First-principles data

Formula; Space group; Case; Functional; Remark; Result
gas-phase dissociation Hf(NMe2)2(OH) → Hf(NMe2)2 + OH; -; -; B2GP-PLYP-D3(BJ)//ωB97X-D3(BJ); not checked against measurements; BDE at 0 K 5.44 eV
bare α-Al2O3(0001) slab; -; ordered monolayer of the carboxylic acid C5H10O2 (R-COOH → RCOO* + H*, R = butyl, H* on a surface anion); r2SCAN+rVV10 on rev-vdW-DF2 geometries; "not checked against measurements; a small difference, which magnifies errors; at one density or more, a surface atom has sunk, which raises the work function, and another form may be as low"; "ΔE_rxn per additional molecule for a coverage change from 2.56 to 3.41 nm⁻² (exothermic if negative) -2.1 eV; ΔE_rxn per additional molecule for a coverage change from 3.41 to 5.11 nm⁻² (exothermic if negative) -2.4 eV"
rhombohedral indium gallium zinc oxide; R3m; Se incorporated on the O sublattice, ordered structure, O site coordinated by 1 Ga and 3 Zn, neutral charge state, defect concentration 1×10²⁰ cm⁻³, directionally averaged; r2SCAN + T-matrix and Boltzmann transport; "this method missed its lab check; the real, disordered material conducts heat much less well"; "LTC at room temperature with the defect modelled solely by its mass difference ΔM 22.9 W/m·K; lattice thermal conductivity at room temperature with defect scattering from force-constant changes only 21.2 W/m·K"
one adsorbed Ru atom on a (111)-oriented Rh substrate compressed by 1.5% along both in-plane directions; -; -; transition-state theory on RPBE with PBEsol's prefactor; "not checked against measurements; only a scale, as the barrier is under 3 kT"; site-to-site jump frequency per path along the easiest direction at 400 °C 1.7e+11 s⁻¹
S at the bcc Mo Σ11 (332)[1-10] symmetric tilt boundary; -; one segregated atom for every 0.93 nm² of boundary; DFT (PBEsol); only its sign in r2SCAN was checked against measurements; change in ideal work of separation per segregant atom, Rice-Wang thermodynamic model, segregant at its most favourable site on either fracture surface (negative if embrittling) -1.98 eV
a-InGaZnO (In:Ga:Zn = 1:1:4); -; "Zn atom (neighbours O at 1.94, 1.94 and 1.95 Å; H at 1.72 Å; nearest metal Zn at 3.00 Å; 1.72 Å from the defect) at interstitial H (charge 0; as H on metal; nearest metals Zn at 1.7 Å, Zn at 1.8 Å, Ga at 3.1 Å, Ga at 3.2 Å and Zn at 3.7 Å)"; r2SCAN meta-GGA; "a learned potential made the glass; the structure isn't a minimum in HSE06; this form is never the stable one in HSE06"; "spin-up minus spin-down s-electron count in the atomic PAW sphere 0.003 electrons; p-projected spin density integrated over the atomic PAW sphere 0.027 electrons; d-orbital spin population in the atom's PAW sphere 0.047 electrons"
isolated system of one neutral iridium atom and one neutral bismuth atom; -; collision: head-on, energy: CM frame, electronic state: lowest found; scalar-relativistic MP2; "not checked against measurements; lacks spin-orbit coupling, which matters here; far from CCSD(T), as second order isn't enough"; "closest-approach distance at 1 eV 1.916 Å; closest-approach distance at 3 eV 1.864 Å; closest-approach distance at 10 eV 1.741 Å"
clean Cu(111); -; "(cyclopentadienyl)tris(dimethylamido)hafnium adsorbed on a full inhibitor layer of 1,3-dimethylimidazol-2-ylidene (bound by IMe → C5H7N2* + ½ H2; 3.4 per nm²), less one molecule per cell,, surface cell area 1.48 nm²"; r2SCAN+rVV10; not checked against measurements; non-dissociative adsorption energy (negative if bound) -0.99 eV
F on O's site in amorphous In-Zn oxide (In:Zn = 2:1); -; at an O site originally bonded to In at 2.09 Å, In at 2.22 Å, In at 2.25 Å, Zn at 2.47 Å, Fermi level at the conduction band minimum, against ½F2 and ½O2; HSE06 (relaxed in HSE06); "a learned potential made the glass; not checked against measurements; one site in one model; includes a lasting rearrangement of the glass"; ΔE_f (charge +1) -1.68 eV
Al(Me-amd)(C2H5)2 adsorbed on Al-terminated RuAl(100); -; Me-amd: N,N'-dimethylacetamidinate; r2SCAN+rVV10//rev-vdW-DF2; the same calculation in rev-vdW-DF2 missed its lab check; "adsorption energy (negative values indicate binding) -2.10 eV; energy of formation from Al(s), CH4(g), NH3(g) and H2(g) 4.91 eV"
gas-phase reaction Mo(NH2)5 → Mo(NH2)4 + NH2; -; -; PBE0-D3(BJ); not checked against measurements; "reaction enthalpy for bond cleavage at 298 K 258.4 kJ mol⁻¹; ΔS of reaction at T = 298 K and p = 1 bar 139 J/(mol K)"
Al_Hf in a-HfO2 between ruthenium electrodes with (0001) surfaces; -; 2.6 angstrom from the electrode's outer atomic plane at interface no. 1, bonding partners 5 O and 3 Ru, 10.5×10¹³ per square centimetre; HSE06 hybrid DFT; "one site in one model; includes another atom's leaving its site; run without spin"; "Bader charge transfer from defect to electrode, in electrons gained by the electrode -0.44; Bader effective charge of the Al atom (negative = electrons gained) 2.56 e"